Calculated properties

| Compound | Space group | Method | Incompressibility [GPa] |
|---|---|---|---|
| Ti2Be3Ga | R-3m | DFT (r2SCAN) | 132 |
| orthorhombic PtV3B4 | Pmmm | DFT-PBE | 264 |
| orthorhombic Co2LaSi3 | Cmcm | DFT (r2SCAN) | 153 |
| monoclinic InTl6As3 | P2_1/m | r2SCAN+rVV10 | 26 |
| orthorhombic UTlS3 | Pnma | r2SCAN+rVV10 | 30 |
| tetragonal MnRb3F7 | P4/mbm | r2SCAN+U | 30 |
| tetragonal AlPt5Sb | P4/mmm | DFT (r2SCAN) | 200 |
| orthorhombic CoHfB4 | Cmmm | DFT (r2SCAN) | 258 |